DFT results

With HSE12s, we obtain for triclinic PdPt11Te6 (P1) (two widely spaced dopants) an electronic density of states near the Fermi level (within about 0.4 eV) of 0.366 states/eV per atom.
Calculations on Ta substituting for Zr (TaZr) (site 2 of 3) in trigonal Hf5Zr3C8 (P3m1) (on 1 of 9 sublattice sites) with HSE06 (remark: doubtful) yield an electronic density of states near the Fermi level (within about 0.4 eV) of 0.198 states/eV per atom.
Calculations on Mg2Hf2Zn3Cd (Fmmm) with HSE06 yield an electronic density of states near the Fermi level (within about 0.4 eV) of 0.293 states/eV per atom.
Calculations on As substituting for Se (AsSe) (site 1 of 4) in trigonal SnPt3Se8 (P-3m1) (on 1 of 32 sublattice sites) with r2SCAN+D3(BJ) yield an electronic density of states near the Fermi level (within about 0.4 eV) of 0.143 states/eV per atom.
Calculations on α-pentatantalum trisilicide with r2SCAN+rVV10+SOC yield an electronic density of states near the Fermi level (within about 0.4 eV) of 0.345 states/eV per atom.
With r²SCAN, we obtain for rhombohedral VHf2TaC4 (R-3m) an electronic density of states near the Fermi level (within about 0.4 eV) of 0.321 states/eV per atom.
Calculations on rhombohedral silver indium selenide (AgInSe2) (R-3m) with HISS yield an electronic density of states near the Fermi level (within about 0.4 eV) of 0.052 states/eV per atom.
With r²SCAN, we obtain for orthorhombic Mg3GaSn4 (Pmmm) an electronic density of states near the Fermi level (within about 0.4 eV) of 0.415 states/eV per atom.
With MS-B86bl, we obtain for Na substituting for Ca (site 2 of 3) in Ca5AuSi2 (Fmmm) (1 in 20) an electronic density of states near the Fermi level (within about 0.4 eV) of 0.536 states/eV per atom.
With mBEEF, we obtain for P substituting for C (PC) (site 2 of 2) in rhombohedral TiNbC (R3m) (on 1 of 8 sublattice sites) an electronic density of states near the Fermi level (within about 0.4 eV) of 0.616 states/eV per atom.
Calculations on Zn substituting for Ga (ZnGa) in tetragonal Pd5GaP (P4/mmm) (on 1 of 4 sublattice sites) with BEEF-vdW yield an electronic density of states near the Fermi level (within about 0.4 eV) of 0.242 states/eV per atom.
Calculations on a neutral Pt vacancy defect (VPt) (site 1 of 3) in tetragonal Sr2Pt4AlGe3 (P-4m2) (30 atoms per supercell) with HSE12s yield an electronic density of states near the Fermi level (within about 0.4 eV) of 0.417 states/eV per atom.
Calculations on Na substituting for Sr (NaSr) in hexagonal SrHg3 (P6_3/mmc) (on 1 of 6 sublattice sites) with r2SCAN-L yield an electronic density of states near the Fermi level (within about 0.4 eV) of 0.499 states/eV per atom.
With LDA, we obtain for trigonal Au2Zn3 (P-3m1) an electronic density of states near the Fermi level (within about 0.4 eV) of 0.328 states/eV per atom.
With HSE06, we obtain for Cl substituting for C (Cl_C) in MAX-phase V2GaC (on 1 of 8 sublattice sites) an electronic density of states near the Fermi level (within about 0.4 eV) of 0.412 states/eV per atom.
Calculations on a neutral Ti vacancy (site 4 of 4) in ZrNbTi6Si8 (P2/m) (32-atom cell) with GGA-PBEsol yield an electronic density of states near the Fermi level (within about 0.4 eV) of 0.616 states/eV per atom.